Computed values

r2SCAN+rVV10 gives IMnTe (space group Pmmn) a mean Bader basin volume (Mn) of 12.8 Å³, a mean Bader basin volume (Te) of 35.8 Å³ and a mean Bader basin volume (I) of 41.2 Å³.
DFT-r2SCAN predicts that Sr2Mo2N5 (space group Pmm2) has a shear modulus of 45.6 GPa, a Young's modulus of 118 GPa, a Poisson ratio of 0.30, a density of 5.24 g/cm³, a hydrostatic bulk modulus of 88.1 GPa and a universal anisotropy index of 1.1.